Simulation summary

ωB97X-D3(BJ) run on gas-phase conversion of Co(CH2CHCH2)(CO)3 to Co(SiCl3)(CO)3 via silylation by SiHCl3 with release of CH3CHCH2 finished: H-C distance (new bond in the second product) = 1.10 Å, H-C Mayer bond order (new bond in the second product) = 0.96
ωB97X-D3(BJ) run on gas-phase adduct of Sn(CH3O)(CH3)3 with CH3OH preceding protonolysis to Sn(CH3O)2(CH3)2 and CH4, spin singlet finished: H-C distance (bond that the reaction forms) = 3.34 Å, H-C Mayer bond order (bond that the reaction forms) = 0.00
ωB97X-D3(BJ) run on gas-phase TS for protolytic formation of BI3 from BI2CH3 and HI with release of CH4, along the singlet reaction coordinate finished: H-C distance (forming bond) = 1.46 Å, H-C Mayer bond order (forming bond) = 0.27
ωB97X-D3(BJ) run on the product complex of the gas-phase protolysis Rh(EtCp)(cod) + N2H4 → Rh(NH2NH)(cod) + EtCpH, singlet; EtCpH: 1-ethylcyclopentadiene, cod: 1,5-cyclooctadiene finished: H-C distance (bond that the reaction forms) = 1.10 Å, H-C Mayer bond order (bond that the reaction forms) = 0.90
ωB97X-D3(BJ) run on transition state of the gas-phase protolysis Pt(MeCp)(CH3)(OH)2 + H2O → Pt(MeCp)(OH)3 + CH4, along the singlet reaction coordinate finished: H-C distance (forming bond) = 1.34 Å, H-C Mayer bond order (forming bond) = 0.51
ωB97X-D3(BJ) run on the transition state of the gas-phase protolysis MgCp2 + CH3OH → Mg(CH3O)Cp + CpH, singlet path finished: H-C distance (forming bond) = 1.26 Å, H-C Mayer bond order (forming bond) = 0.61
ωB97X-D3(BJ) run on the transition state of the gas-phase protolysis SiH(CH3)3 + PH3 → CH3SiH(CH3)PH2 + CH4, singlet path finished: H-C distance (forming bond) = 1.31 Å, H-C Mayer bond order (forming bond) = 0.42
ωB97X-D3(BJ) run on the product complex of the gas-phase protolysis Ru(CH2CHCH2)2(cod) + HI → Ru(CH2CHCH2)(cod)I + CH3CHCH2, singlet; cod: 1,5-cyclooctadiene finished: H-C distance (bond that the reaction forms) = 1.10 Å, H-C Mayer bond order (bond that the reaction forms) = 0.95
ωB97X-D3(BJ) run on reactant complex of the gas-phase protolysis Al(CH3CH(CH3)O)(CH3)2 + CH3C(O)OH → Al(CH3CH(CH3)O)(CH3C(O)O)(CH3) + CH4, spin singlet finished: H-C distance (bond that the reaction forms) = 1.95 Å, H-C Mayer bond order (bond that the reaction forms) = 0.12
ωB97X-D3(BJ) run on gas-phase adduct of Sn(CH3O)3(CH3) with CH3OH preceding protonolysis to Sn(CH3O)4 and CH4, spin singlet finished: H-C distance (bond that the reaction forms) = 3.58 Å, H-C Mayer bond order (bond that the reaction forms) = 0.00
ωB97X-D3(BJ) run on the transition state of the gas-phase protolysis Pt(CH3)3Cp + HI → Pt(CH3)2CpI + CH4, singlet path, step 1 of 2 finished: H-C distance (bond that the reaction forms) = 1.37 Å, H-C Mayer bond order (bond that the reaction forms) = 0.41
ωB97X-D3(BJ) run on gas-phase TS for protolytic formation of W(CH3)5Cl from W(CH3)6 and HCl with release of CH4, along the singlet reaction coordinate finished: H-C distance (forming bond) = 1.64 Å, H-C Mayer bond order (forming bond) = 0.18
ωB97X-D3(BJ) run on the transition state of the gas-phase protolysis Ru(C2H5)Cp(CO)2 + HBr → RuCpBr(CO)2 + C2H6, singlet path, step 1 of 2 finished: H-C distance (bond that the reaction forms) = 1.42 Å, H-C Mayer bond order (bond that the reaction forms) = 0.30
ωB97X-D3(BJ) run on the reactant complex of the gas-phase protolysis In(CH3)Cl2 + HCl → InCl3 + CH4, singlet finished: H-C distance (bond that the reaction forms) = 4.24 Å, H-C Mayer bond order (bond that the reaction forms) = 0.00
ωB97X-D3(BJ) run on intermediate of the gas-phase protolysis Pt(CH3)2CpI + HI → Pt(CH3)CpI2 + CH4, 2S + 1 = 1, sole reacting bonds: old Pt-C, new H-C finished: H-C distance (bond that the reaction forms) = 1.15 Å, H-C Mayer bond order (bond that the reaction forms) = 0.72
ωB97X-D3(BJ) run on product complex of the gas-phase protolysis RhCp(CO)2 + CH3SH → Rh(CH3S)(CO)2 + CpH, spin singlet finished: H-C distance (bond that the reaction forms) = 1.10 Å, H-C Mayer bond order (bond that the reaction forms) = 0.92